formula & system & theory & remark & result \\
\hline
pristine Ru(0001) & HfCl4 adsorbed on a full inhibitor layer of aniline (bound by aniline → C6H6N* + ½ H2; 1.9 per nm²), 1.57 nm² cell & transition-state theory on r²SCAN+rVV10 & not checked against measurements; with estimated vibrations & Arrhenius E_des for intact molecular desorption at 250 °C 3.27 eV; log10 of the pre-exponential for desorption of the adsorbed molecule without reaction, in s⁻¹, at 250 °C 17.6; base-10 logarithm of the rate constant for desorption of the intact molecule in s⁻¹ at 150 °C -21.3; base-10 logarithm of the rate constant for desorption of the intact molecule in s⁻¹ at 250 °C -13.9; base-10 logarithm of the rate constant for desorption of the intact molecule in s⁻¹ at 350 °C -8.8 \\
In-Ga-Zn oxide (amorphous, 1:3:2 metal atomic ratio) & In atom (neighbours O at 2.07, 2.07, 2.12, 2.18 and 2.21 Å; nearest metal Zn at 3.03 Å; 4.06 Å from the defect) at an O vacancy (charge +1; the missing O was bonded to 2 In, 1 Ga and 1 Zn; nearest metals In at 1.7 Å, Ga at 1.8 Å, Zn at 2.6 Å, In at 2.6 Å and Ga at 3.7 Å) & r²SCAN & not checked against measurements; a learned potential made the glass; this method's Ga and In couplings were 30 to 70% too small in two measured radicals; the isotropic part lacks core polarization; this form is never the stable one in HSE06 & ¹¹⁵In Fermi contact hyperfine coupling -24.3 MHz; ¹¹⁵In hyperfine coupling tensor principal component (smallest in magnitude) -23.8 MHz; ¹¹⁵In HFCC (intermediate-magnitude principal component) -24.5 MHz; ¹¹⁵In hyperfine coupling tensor principal component (largest in magnitude) -24.7 MHz \\
gaseous ZnF2 & name: zinc difluoride & ωB97M-V//ωB97X-D3(BJ) & - & Zn 4s character of the excess-electron orbital in the relaxed anion 62 %; F 2p character of the excess-electron orbital in the relaxed anion 14 %; proportion of the additional electron's orbital in the relaxed negative ion not described by the free atoms' occupied shells 21 %; excess-electron orbital RMS radius (optimised anion) 1.9 Å \\
low-density amorphous InGaZnO4 (5.53 g/cm³) & O atom (bonded to 1 In and 3 Zn; 3.88 Å from the defect) at an O vacancy holding two H (charge +2; as one H on metal and a hydroxyl; the missing O was bonded to 1 Ga and 2 Zn; nearest metals Ga at 2.1 Å, Zn at 2.2 Å, Zn at 2.5 Å, Zn at 3.3 Å and Ga at 3.9 Å) & r²SCAN & not checked against measurements; a learned potential made the glass; without the cell's charged background, about 0.2 eV higher per unit of positive charge; with the core hole its sign may differ & initial-state ΔBE(O 1s) vs. the O mean in the defect-free film 0.03 eV; O 1s binding energy shift without final-state effects, relative to the same atom in the absence of the defect 0.03 eV \\